Simulation summary

Formula  Case  Method  Remark  Result
clean tungsten (110) surface  MoCl5 adsorbed on a full inhibitor layer of benzenethiol (bound by PhSH → C6H5S* + ½ H2; 2.0 per nm²), less one molecule per cell,, 1.48 nm² cell, gas at 10 Pa  transition-state theory on r2SCAN+rVV10  not checked against measurements; with estimated vibrations  log10 of the equilibrium fractional coverage of the molecular (non-dissociated) precursor state at 400 °C, ignoring its reactions 0.0
amorphous Al2O3 with 7.2 OH per nm²  trimethylindium adsorbed on a full inhibitor layer of aniline (bound by aniline + OH* → C6H6N* + H2O; 4.5 per nm²), 1.11 nm² cell, gas at 10 Pa  transition-state theory on rev-vdW-DF2//r2SCAN+rVV10  not checked against measurements; one patch of a glass that a learned potential made; the slab has a lower form; with estimated vibrations  log10 of the equilibrium fractional coverage of the molecular (non-dissociated) precursor state at 250 °C, ignoring its reactions -9.3
clean ruthenium (0001) surface  methoxo(methyl)bis(methylcyclopentadienyl)hafnium adsorbed, 1.01 nm² cell, gas at 10 Pa  transition-state theory on r2SCAN+rVV10  crowded by its periodic images; the adsorbed molecule has a nearly broken bond  log10 of the equilibrium fractional coverage of the molecular (non-dissociated) precursor state at 250 °C, ignoring its reactions 0.0
dried amorphous SiO2, with strained, exposed Si and 1.4 free OH per nm²  methoxo(methyl)bis(methylcyclopentadienyl)hafnium adsorbed, 1.45 nm² cell, gas at 10 Pa  transition-state theory on optB88-vdW//r2SCAN+rVV10  not checked against measurements; one patch of a glass that a learned potential made; the slab has a lower form  log10 of the equilibrium fractional coverage of the molecular (non-dissociated) precursor state at 250 °C, ignoring its reactions 0.0
amorphous MoO3 with 4.1 OH/nm² (model of the native oxide on Mo)  H2O adsorbed on a full inhibitor layer of butylphosphonic acid (bound by BuPO3H2 + OH* → PC4H10O3* + H2O; 3.4 per nm²), 1.46 nm² cell, gas at 10 Pa  transition-state theory on rev-vdW-DF2//r2SCAN+rVV10  r2SCAN+rVV10 missed its lab check on layers' densities and losses; one patch of a glass that a learned potential made  log10 of the equilibrium fractional coverage of the molecular (non-dissociated) precursor state at 250 °C, ignoring its reactions -7.7
hydroxylated monoclinic HfO2(-111), with 2.3 terminal OH and 2.3 bridging OH per nm²  tricarbonyl(trimethylenemethane)ruthenium adsorbed, 1.31 nm² cell, gas at 10 Pa  transition-state theory on optB88-vdW//r2SCAN+rVV10  not checked against measurements  log10 of the equilibrium fractional coverage of the molecular (non-dissociated) precursor state at 250 °C, ignoring its reactions -6.0
clean molybdenum (110) surface  triisobutylaluminium adsorbed on a full inhibitor layer of aniline (bound by aniline → C6H6N* + ½ H2; 2.6 per nm²), 1.54 nm² cell, gas at 10 Pa  transition-state theory on rev-vdW-DF2//r2SCAN+rVV10  not checked against measurements; with estimated vibrations  log10 of the equilibrium fractional coverage of the molecular (non-dissociated) precursor state at 250 °C, ignoring its reactions -6.7
clean copper (111) surface  bis(acetylacetonato)dioxomolybdenum adsorbed, 1.48 nm² cell, gas at 10 Pa  transition-state theory on optB88-vdW//r2SCAN+rVV10  not checked against measurements  log10 of the equilibrium fractional coverage of the molecular (non-dissociated) precursor state at 250 °C, ignoring its reactions -0.3
bare (100) face of TiN  H2 adsorbed on a full inhibitor layer of pyrrole (bound by pyrrole → C4H4N* + ½ H2; 3.9 per nm²), 1.78 nm² cell, gas at 10 Pa  transition-state theory on optB88-vdW//r2SCAN+rVV10  r2SCAN+rVV10 missed its lab check on layers' densities and losses; includes a rearrangement of the surface  log10 of the equilibrium fractional coverage of the molecular (non-dissociated) precursor state at 250 °C, ignoring its reactions -9.7
clean cobalt (0001) surface  bis(ethylcyclopentadienyl)ruthenium adsorbed on a full inhibitor layer of bis(dimethylamino)dimethylsilane (bound by SiMe2(NMe2)2 → SiC6H17N2* + ½ H2; 0.7 per nm²), 1.47 nm² cell, gas at 10 Pa  transition-state theory on rev-vdW-DF2//r2SCAN+rVV10  not checked against measurements; with estimated vibrations  log10 of the equilibrium fractional coverage of the molecular (non-dissociated) precursor state at 250 °C, ignoring its reactions -6.5
amorphous WO3 with 4.1 OH/nm² (model of the native oxide on W)  MoO2Cl2 adsorbed on a full inhibitor layer of trimethoxy(propyl)silane (bound by Si(nPr)(OMe)3 + H* → SiC5H13O2* + CH4O; 2.0 per nm²), less one molecule per cell,, 1.46 nm² cell, gas at 10 Pa  transition-state theory on ωB97M-V//r2SCAN+rVV10  not checked against measurements; one patch of a glass that a learned potential made; with estimated vibrations  log10 of the equilibrium fractional coverage of the molecular (non-dissociated) precursor state at 400 °C, ignoring its reactions -9.2
distorted cubic TaN(100), bare  HfCl4 adsorbed on a full inhibitor layer of 3-hexyne (bound by hexyne → C6H9* + ½ H2; 3.2 per nm²), less one molecule per cell,, 1.54 nm² cell, gas at 10 Pa  transition-state theory on rev-vdW-DF2//r2SCAN+rVV10  not checked against measurements; it binds more strongly between the inhibitors; its electronic state is in doubt; the ideal slab's distortion is peculiar to this cell; with estimated vibrations  log10 of the equilibrium fractional coverage of the molecular (non-dissociated) precursor state at 250 °C, ignoring its reactions -5.8
wurtzite CoO(0001) with 5.7 bridging OH per nm² (a model of native cobalt oxide)  HfCl4 adsorbed on a full inhibitor layer of butylphosphonic acid (bound by BuPO3H2 → PC4H10O3* + H*; 2.8 per nm²), less one molecule per cell,, 1.40 nm² cell, gas at 10 Pa  transition-state theory on HSE06-D3(BJ)//r2SCAN+rVV10  not checked against measurements; with estimated vibrations  log10 of the equilibrium fractional coverage of the molecular (non-dissociated) precursor state at 250 °C, ignoring its reactions 0.0
amorphous Si2N2O with 1.7 NH2, 3.4 OH and 3.4 NH per nm²  bis(ethylcyclopentadienyl)ruthenium adsorbed on a full inhibitor layer of (dimethylamino)trimethylsilane (bound by SiMe3(NMe2) + H* → SiC3H9* + C2H7N; 2.5 per nm²), less one molecule per cell,, 1.18 nm² cell, gas at 10 Pa  transition-state theory on ωB97M-V//r2SCAN+rVV10  not checked against measurements; one patch of a glass that a learned potential made; the slab has a lower form; with estimated vibrations  log10 of the equilibrium fractional coverage of the molecular (non-dissociated) precursor state at 250 °C, ignoring its reactions -6.4
H-passivated Si(110) with a single H bonded to every outermost Si atom  HfCl4 adsorbed, 1.25 nm² cell, gas at 10 Pa  transition-state theory on ωB97M-V//r2SCAN+rVV10  not checked against measurements  log10 of the equilibrium fractional coverage of the molecular (non-dissociated) precursor state at 250 °C, ignoring its reactions -8.7
β-Si3N4(0001) with 6.0 OH and 6.0 NH per nm², carrying the product of O-H* + Mo(NtBu)2(NMe2)2 → O-Mo(NtBu)2(NMe2)* + HNMe2  H2 adsorbed, 1.50 nm² cell, gas at 10 Pa  transition-state theory on r2SCAN+rVV10  not checked against measurements; the precursor's own reaction is doubtful; the slab has a lower form  log10 of the equilibrium fractional coverage of the molecular (non-dissociated) precursor state at 250 °C, ignoring its reactions -7.9